Formula	Symmetry	Functional	Quasiparticle weight at valence top	Quasiparticle weight at conduction bottom
Cu2ZnSiTe2Se2	C2	GW (G0W0@r²SCAN)	0.72	0.77
Ag2GeSe2S	Cmc21	GW (G0W0@r²SCAN)	0.75	0.77